Simulation summary

[HSE06+D3] monoclinic germanium tetrabromide in #15, 8 GPa: lattice parameter a = 11.20 Å, lattice parameter b = 4.970 Å, cell parameter along the c axis = 9.909 Å, ρ = 5.277 g/cm^3, nearest-neighbor distance averaged over all atoms = 2.249 Å, mean distance between the germanium site and the 4 closest atoms = 2.249 Å
[PBE+U] tetragonal KYV₂O₇ in #123: lattice parameter a = 3.698 Å, cell parameter along the c axis = 10.58 Å